DFT results

the electron-attachment-induced fragmentation of vapor-phase AsF4 into AsF3⁻ and neutral F was studied in PBE0-D3(BJ)//ωB97X-D3(BJ) (remark: not checked against measurements), where its Eth (thermochemical, 0 K) equals 0.79 eV. The reaction thiophene → C4H4S* (with its ring open) on bare Ru(0001) slab (1.01 nm² supercell, gas pressure 10 Pa) was studied in transition-state theory on optB88-vdW//r2SCAN+rVV10 (remark: r2SCAN+rVV10 missed its lab check on sticking probabilities), where its Arrhenius activation energy of the reaction from the adsorbed state at 250 °C equals 0.22 eV, its log k (base 10, k in s⁻¹) for the surface reaction from the adsorbed state at 250 °C equals 11.4, its decadic logarithm of the reverse reaction rate constant, k in s⁻¹, at 250 °C equals 2.0 and its log10 of the reaction probability per impingement at T = 250 °C equals 0.0. Within HSE06-D3(BJ)//r2SCAN+rVV10, the reaction Cl* + H* → HCl(g) (recombinative desorption) at an adatom and the nearest rest atom (Ge-Cl and Ge-H) on Si(111)-2×2 with adatoms, otherwise clean (1.54 nm² simulation cell) (remark: not checked against measurements) is found to have an E_rxn to fully separated products of 1.71 eV. Within r2SCAN meta-GGA, 4H-SiC (P63mc) with Ge on 6.25% of the C sites (3.0×10²¹ cm⁻³) (periodic array of neutral dopants, site beside 4 Si (hexagonal), at the undoped r2SCAN lattice, site symmetry 3m, no spin-orbit coupling) (remark: not checked against measurements; another form is close in energy, and other methods may prefer it; the valence band edge is ill-defined) is found to have a calculated mean energy of the Ge p level in the gap (above the valence band edge) of 1.00 eV, a calculated bottom of the Ge p level in the gap (above the valence band edge) of 0.79 eV, a calculated top of the Ge p level in the gap (above the valence band edge) of 1.50 eV, a fractional occupation of the Ge p impurity level within the gap of 100 % and a share on Ge of the Ge p level in the gap of 35 %. Within HSE06 hybrid DFT, Ca_Zr in baddeleyite (ZrO2) (spin-polarized, total moment 1 μB at charge state -1 and 0 μB at charge state -2) (remark: one charge is never the lowest (negative U); the host also self-traps holes; such energies were too low in their lab check) is found to have a vertical photoionization energy for hole emission from charge state -1 of 2.22 eV. Within PBE0-D3(BJ)//ωB97X-D3(BJ), the gas-phase dissociative ionization e⁻ + IrCp(C2Me2) → IrCp + MeC≡CMe⁺ + 2 e⁻ (C2Me2: 2-butyne) (remark: not checked against measurements) is found to have an Eth (thermochemical, 0 K) of 13.57 eV. Within a mean-field microkinetic model on RPBE//rev-vdW-DF2 (worse than guessing on published processes), thermal ALD of Mo on Mo(110) from Mo(PhMe)2, then O2, then CH3OH (doses: 10 Pa for 2 s then 100 Pa for 10 s then 100 Pa for 10 s, with 5 s purges) (remark: this model missed its lab check; the model has no sink for the precursor's carbon, so any that stays limits growth; saturation is unsure, as dense layers rebuild the surface; no growth of Mo; that may be false, as this functional puts deposition too far uphill) is found to have a net growth per cycle of molybdenum at a deposition temperature of 100 °C of 0.00 atoms/nm², a net growth per cycle of molybdenum at a deposition temperature of 200 °C of 0.00 atoms/nm², a net growth per cycle of molybdenum at a deposition temperature of 300 °C of 0.00 atoms/nm² and a net growth per cycle of molybdenum at a deposition temperature of 400 °C of 0.0068 atoms/nm². Within HSE06 on r2SCAN geometries, a Ga atom (bonded to 4 O; 3.38 Å from the defect) at interstitial H (charge +1; as a hydroxyl; nearest metals Ga at 2.3 Å, Ga at 2.3 Å, Zn at 2.5 Å, In at 2.9 Å and In at 3.0 Å) in underdense amorphous InGaZnO4 of density 5.53 g/cm³ (remark: such values missed their lab check; a learned potential made the glass; includes a lasting rearrangement of the glass) is found to have a C_Q (e²qQ/h) of ⁷¹Ga of 38.8 MHz. Si–Ge bond cleavage by aqueous HF2⁻ in Si(OSiH3)2(GeH3)-GeH3 (a cluster model of SiGe beneath its native oxide) (3 additional explicit water molecules, 1 M etchant, associative mechanism) was studied in r2SCAN-D4/SMD//B3LYP-D4 (remark: this method missed its lab check), where its Gibbs free energy of the product complex relative to the separated reactants at 25 °C equals -96.4 kJ/mol. Pt in place of one Si atom in the top plane of the Si-terminated IrSi(011) surface (axes b < a < c) was studied in RPBE on rescaled rev-vdW-DF2 geometries (remark: the same calculation in rev-vdW-DF2 missed its lab check on pure metals; reference state: a whole plane shifted sideways, so it may depend on the slab's size), where its segregation energy relative to the equivalent site 4.5 Å below the surface (negative if this site is favored) equals -1.05 eV. tetragonal (P42/nmc) ZrO2:Sr with Sr at a cation-site fraction of 6.25% and compensating V_O at an O-site fraction of 3.12% (film constrained in plane to the (001) net of the polar phase, biaxially strained by -2%, own lowest-energy orientation, alloy modeled by one Zr30Sr2O62 SQS) was studied in r2SCAN+rVV10, where its Z*(Sr), mean equals 2.57 e, its Z*(Zr), mean equals 5.41 e and its Z*(O), mean equals -2.70 e. the decomposition of surface-bound SiI2CH3 to surface-bound CH3 and SiI2 on silicon-terminated Mo3Si(110) was studied in r2SCAN+rVV10//rev-vdW-DF2 (remark: the same calculation in rev-vdW-DF2 missed its lab check), where its activation barrier relative to the adsorbed reactant equals 1.52 eV. Within r2SCAN-D4//PBE0-D3(BJ), gaseous Ge(nacnac)2 (nacnac: N,N'-dimethyl-2,4-pentanediiminato) (remark: a ground state's spin is unsure) is found to have an energy of the triplet relative to the singlet of 4.2 kJ/mol. the Ge + Tc system (two neutral atoms in free space) (head-on approach along the lowest potential curve found, at the stated c.m. energy) was studied in scalar-relativistic CCSD(T) (remark: not checked against measurements), where its r_min(E = 1000 eV) equals 0.618 angstrom. the gas-phase reaction TiBr4 + H2 → TiHBr3 + HBr was studied in transition-state theory on PBE0-D3(BJ) (remark: not checked against measurements; the saddle lies below the separated products), where its log10 of the pseudo-first-order rate coefficient (s⁻¹) at 200 °C under 100 Pa of the co-reactant equals -13.3, its log10 of the pseudo-first-order rate coefficient (s⁻¹) at 300 °C under 100 Pa of the co-reactant equals -10.1 and its log10 of the pseudo-first-order rate coefficient (s⁻¹) at 400 °C under 100 Pa of the co-reactant equals -7.9. Within ωB97M-V//ωB97X-D3(BJ), gaseous C4H2F5 (SMILES F[C]1CC(F)(F)C1(F)F) (remark: not checked against measurements) is found to have an adiabatic ionization energy (AIE) of 8.82 eV. rs-Al0.67Sc0.33N with 8.33 cation% In (zero external stress, random alloy modelled by one Al28Sc16In4N48 SQS) was studied in HSE06 on r2SCAN+rVV10 geometries (remark: the same calculation in r2SCAN+rVV10 missed its lab check), where its total energy difference with respect to the wurtzite phase equals 166.1 meV per formula unit. MgO in the rock-salt structure with Be occupying 4 of the 16 Mg sites in the cell ((111) layer commensurately strained to TiN, single SQS realization, P1 space group) was studied in DD-PBE0 on r2SCAN+rVV10 geometries (remark: not checked against measurements; for one orientation of the dopants), where its calculated bandgap energy equals 7.64 eV. Within PBE0-D3(BJ)//ωB97X-D3(BJ), gaseous MoCp2Cl (name: chlorobis(cyclopentadienyl)molybdenum) (remark: not checked against measurements) is found to have a vertical IE of 6.30 eV, a vertical electron affinity of 0.64 eV, an AEA of 1.03 eV and a vertical detachment energy of the anion of 1.29 eV. Within rev-vdW-DF2//r2SCAN+rVV10, a full inhibitor layer of benzotriazole (bound by benzotriazole + OH* → C6H4N3* + H2O) on amorphous HfO2 with 6.7 OH per 100 Å² of surface (lateral cell area 1.19 nm², 4.2 molecules per square nanometre) (remark: r2SCAN+rVV10 missed its lab check on layers' densities and losses; one patch of a glass that a learned potential made) is found to have a mean energy of reaction per molecule of -0.32 eV and a reaction energy of re-inserting the least stable molecule into the layer of -0.02 eV. Off-center F on Al's site in Ni2Al3 (space group P-3m1) (the 2d Al site) was studied in r2SCAN meta-GGA (remark: not checked against measurements), where its formation energy relative to the most stable F site in the extreme Ni-rich limit, where a native defect has zero formation energy equals 1.88 eV, its formation energy relative to the most stable F site in the extreme Al-rich limit, where a native defect has zero formation energy equals 3.52 eV and its formation energy above that of the most favorable F site, for chemical potentials at the middle of their allowed range equals 2.70 eV. gaseous MoH(OSiH3)(CO)5 was studied in ωB97X-D3(BJ), where its dipole moment μ equals 2.14 D. H2 adsorbed on bare WC(0001), ending in W (0.88 nm² periodic slab model) was studied in transition-state theory on r2SCAN+rVV10 (remark: not checked against measurements), where its Arrhenius activation energy of molecular desorption at 250 °C equals 0.45 eV, its base-10 logarithm of the Arrhenius A factor for non-dissociative desorption in s⁻¹ at 250 °C equals 14.5, its log10 of the molecular desorption rate constant in s⁻¹ at 150 °C equals 9.1, its log10 of the molecular desorption rate constant in s⁻¹ at 250 °C equals 10.2, its log10 of the molecular desorption rate constant in s⁻¹ at 350 °C equals 10.9 and its log10 of the molecular desorption rate constant in s⁻¹ at 450 °C equals 11.4. Within PBEsol ΔSCF on r2SCAN+rVV10 geometries, a Cl atom (in Cl3Hf; bonded to Hf) of reacted HfCl4 (split into Cl3Hf (on F, O and Zn) and Cl (on Zn)) on fluorinated wurtzite ZnO(10-10), with 11.9 F per nm² (coverage = 0.75/nm2) (remark: its lab check passed, but had no case like this; the surface is metastable, as it has a lower form; other products may be lower) is found to have an EB(Cl 2p3/2) (adsorbate-free surface E_vac = 0, calibrated to one experimental line) of 205.02 eV. Within PBEsol on HSE06 geometries, Ga_Si in quartz (SiO2) (space group P3_221, trigonal) (charge +1, spin 1, about C1 symmetry, nucleus: O with 2 Si at 1.59 to 1.64 Å, 2.56 Å from the atom with the most spin) (remark: HSE06, which gave the structure, may spread the hole too far) is found to have an isotropic hyperfine interaction with the oxygen-17 nucleus of -0.33 MHz, an anisotropic ¹⁷O hyperfine coupling constant b (A∥ = a + 2b) of -4.52 MHz, a ¹⁷O CQ of -4.80 MHz and a Voronoi spin population of the atom of 0.057 electrons. aqueous C5H8NO2⁻ (singlet; ligand, in any protonation state: L-prolinate) was studied in ωB97M-V/SMD//B3LYP-D4 with 12 explicit outer waters, where its mean total outer-water charge ⟨Q_IAO⟩ equals -0.46 e. gaseous AlMe(SH)⁻ (anion of: methyl(sulfanyl)aluminium) was studied in ωB97M-V//ωB97X-D3(BJ), where its multiplicity of the most stable spin state equals 1. The B_Ga-Mg_Ga associate in GaN (charge -1, C1 symmetry, local vibrational mode: the 8th highest of 8, in a phonon gap) was studied in r2SCAN meta-GGA (remark: its lab check passed, but had no case like this), where its harmonic vibrational frequency shift on substituting ¹⁰B for the defect's ¹¹B equals 4.2 cm-1. The reaction C2H2(g) → C2H2* (addition to dangling bonds; one C atom bonds to the bare site) at a bare Si atom at a step's edge on bilayer-stepped 4H-SiC(000-1), otherwise H-saturated (H on an adjacent Si, 2.62 nm² surface cell) was studied in ωB97M-V//r2SCAN+rVV10 with a CCSD(T) cluster correction (remark: r2SCAN+rVV10 missed its lab check on barriers; a lower path may exist), where its Ea (relative to the adsorbed state) equals 0.21 eV, its ETS relative to separated reactants equals -0.05 eV, its reverse barrier equals 1.09 eV and its maximum uphill energy along the reaction pathway, from any state to any later one equals 0.21 eV. tetragonal (P42/nmc) HfO2:Gd with Gd at a cation-site fraction of 6.25% and compensating V_O at an O-site fraction of 1.56% (film constrained in plane to the (111) net of the polar phase, biaxially strained by -2%, own lowest-energy orientation, alloy modeled by one Hf30Gd2O63 SQS) was studied in r2SCAN+rVV10 (remark: the tetragonal cell is distorted, and is tetragonal only on average), where its mean Gd charge state from Bader partitioning, positive for electron loss equals 2.21 e, its mean Hf charge state from Bader partitioning, positive for electron loss equals 2.73 e and its mean O charge state from Bader partitioning, positive for electron loss equals -1.37 e. Within rev-vdW-DF2, a 5-layer WS2 slab with the stacking sequence AbA-BcB-AbA-BaB-AbA (atomic planes listed from the bottom, A/B/C for anions and a/b/c for cations) (remark: not checked against measurements) is found to have an average electrostatic potential at the atoms of layer 2 relative to those of layer 1 (layers numbered from the bottom) of -51.5 mV, an average electrostatic potential at the atoms of layer 3 relative to those of layer 2 (layers numbered from the bottom) of 59.9 mV, an average electrostatic potential at the atoms of layer 4 relative to those of layer 3 (layers numbered from the bottom) of -0.3 mV and an average electrostatic potential at the atoms of layer 5 relative to those of layer 4 (layers numbered from the bottom) of -8.1 mV. Within r2SCAN meta-GGA, the antiphase boundary on (110) in AlSb (space group F-43m) (after sliding sideways from the ideal structure) (remark: not checked against measurements) is found to have a planar fault energy of 444 mJ/m².